Computed values

crystal, space group, case, functional, volume [Å³/atom]
intermetallic Nb5Fe3, Im-3m, -, PBEsol, 14.7
MgAl2SiO6, Pnma, -, r2SCAN, 9.2
MgSb2SiTe6, Pm, non-spin-polarized, r2SCAN+rVV10, 32.1
Zn3In2N4 (zinc indium nitride), P3m1, -, r2SCAN, 14.2
TlNiInI6 (thallium nickel indium iodide), P312, -, r2SCAN+U+rVV10, 38.6
Mn3S4 (manganese sulfide), Cmmm, -, r2SCAN+rVV10, 17.8
LaHfNbO5 (lanthanum hafnium niobium oxide), P2_1, -, r2SCAN, 13.2
BaLaO2 (barium lanthanum oxide), P2/m, -, r2SCAN, 22.0
BiNbSbSe6, P21/m, -, r2SCAN+rVV10, 28.7
Ca5Zr3Ge7TeO28, Pm, -, r2SCAN, 11.0
Li2Nb3O3 (lithium niobium oxide), P2/m, -, r2SCAN, 11.2
Mg2MnVO4 (magnesium manganese vanadium oxide), Pmma, -, r2SCAN+U, 9.9
AlTaWO7 (aluminum tantalum tungsten oxide), P2_1, -, r2SCAN+rVV10, 10.9
intermetallic LiFe2Al, I4/mmm, -, r2SCAN, 12.4
Pt2WO5 (platinum tungsten oxide), Pm, -, r2SCAN, 13.9
MgSn3As2Br2, R3m, -, r2SCAN+rVV10, 26.7